When Na2MgHgF6 (R3) (R3 order with 100% unlike pairs) is calculated with DFT-HSE06, the mean atomic volume is 14 Å³/atom.

We ran DFT-PBEsol on EuSe2 (P4/nmm) and found that its density of states within about 0.2 eV of the Fermi energy is 1.704 states/eV per atom, its DOS spin polarization near EF is 89.82 % and its largest single-site spin moment (m_max) is 6.326 Bohr magnetons.